First-principles data

With DD-RSH-CAM, we obtain for LiO2Br (P4_2/ncm) (-1.2% (001) biaxial strain) a calculated band gap of 4.93 eV. With HSE06+D3, we obtain for C5H5ClIN (P2_1/m) (uniaxial [001] strain of -0.75%) a calculated band gap of 3.07 eV. Calculations on Sn2Hg6Se6TeS (Imm2) with HSE06 yield a calculated band gap of 0.00 eV. With r2SCAN, we obtain for Au4In3Sn3Sb2 (R3m) (-0.5% (0001) biaxial strain) a calculated band gap of 0.00 eV. Calculations on Co3Al2 (R-3m) (+0.8% uniaxial strain along [0001]) with PBEsol yield a calculated band gap of 0.00 eV. Calculations on PtAs (P63/mmc) with r2SCAN yield a calculated band gap of 0.00 eV. With LDA (VWN), we obtain for alpha′-Ag3In (Pm-3m) (uniaxial [110] strain of +2.4%) a calculated band gap of 0.00 eV. Calculations on Ga3Al2P4Sb (Imm2) (+4.5% (001) biaxial strain) with HSE06 yield a calculated band gap of 1.33 eV. With LDA, we obtain for CdGaSbS (R3m) (+3% biaxial strain in the (11-20) plane) a calculated band gap of 0.00 eV. With MVS, we obtain for Ga5N3PAs (Imm2) a calculated band gap of 0.26 eV. With r2SCAN, we obtain for MnInF6 (R-3m) a calculated band gap of 0.00 eV. Calculations on AlAuB4 (P6/mmm) (at a pressure of 6 GPa) with HSE12s yield a calculated band gap of 0.00 eV. Calculations on MoPt3 (R-3m) with HSEsol yield a calculated band gap of 0.00 eV. Calculations on Mg4STe3 (R3m) with B3LYP yield a calculated band gap of 3.08 eV. Calculations on Zr4Ir2Co (R-3m) (+2% biaxial strain in the (0001) plane) with PBEsol+DMFT yield a calculated band gap of 0.00 eV. With optB88-vdW, we obtain for CdZnSnO4 (Pmma) (-3% [001] uniaxial strain, lateral dimensions fixed) a calculated band gap of 0.65 eV. With r2SCAN, we obtain for C2Cl6Zn (P2_1/c) (at a pressure of 2 GPa) a calculated band gap of 3.61 eV. Calculations on GaInPAs (Pmm2) (at 0.5 GPa) with B1WC yield a calculated band gap of 1.14 eV. Calculations on Hf3WN6 (Cmc2_1) with r2SCAN0 yield a calculated band gap of 3.67 eV. With r2SCAN, we obtain for Li2BaCd2Ge2 (R-3m) a calculated band gap of 0.00 eV. Calculations on FeCo5Al4 (P4/mmm) (at a pressure of 20 GPa) with LDA yield a calculated band gap of 0.00 eV. Calculations on NiSe2 (P6_3/mmc) with LDA (VWN) yield a calculated band gap of 0.00 eV. Calculations on Cs4IrS4 (C2/m) (uniaxial [100] strain of +3%) with r2SCAN+D3(BJ) (remark: not the ground state) yield a calculated band gap of 0.21 eV. Calculations on Sc5Ag4Al (P4/mmm) (+1.5% (100) biaxial strain) with HSE06 yield a calculated band gap of 0.00 eV. With HSE06, we obtain for RbTe (P-62m) (at a pressure of 0.5 GPa) a calculated band gap of 1.21 eV. Calculations on Sc3InO6 (R3) with GW (G0W0 from r2SCAN) yield a calculated band gap of 5.77 eV. Calculations on SbSeCl (Cm) with HISS+SOC yield a calculated band gap of 1.71 eV. With HSE06, we obtain for Ag5SbO4S (P4/nmm) (on the lattice of Ag5SbO4Se) a calculated band gap of 0.99 eV. With SG4, we obtain for Ca8Bi3AsO2 (Amm2) a calculated band gap of 0.89 eV. With rVV10, we obtain for C18H10Cl2O2Se2 (P-1) (at a pressure of 2 GPa) a calculated band gap of 0.96 eV. Calculations on SrHSeBr (P6_3mc) with r2SCANh yield a calculated band gap of 4.26 eV. With rev-vdW-DF2, we obtain for Hf2VS2Se4 (Cm) (+2% (001) biaxial strain) a calculated band gap of 0.00 eV.